First-principles data

DFT-r2SCAN gives a tungsten-for-boron substitution in zincblende boron monophosphide [No. 216] (uncharged, spin magnetic moment 1 μB) (remark: rough, as its electronic state depends on the k-points; the force constants are rough; sensitive to a small gap between the defect's levels) a W–P stretching force constant for the 4 nearest P neighbors of 19.6 eV/Å².